r2SCAN+rVV10 with HSE06 band edges gives P2_13 ZrOS(110) grown on R-3m RbLuO2(0001) a VBM of the film relative to the substrate of -2.36 eV and a CBM of the film relative to the substrate of -4.04 eV.